DFT results

compound  space group  theory  mean interlayer d-spacing [Å]
WMoS<sub>2</sub>Se<sub>2</sub>  Pm, no. 6  PBE+D3(BJ)  6.157
ordered WSe<sub>1.5</sub>S<sub>0.5</sub>  Cm, no. 8  PBE+D3(BJ)  6.323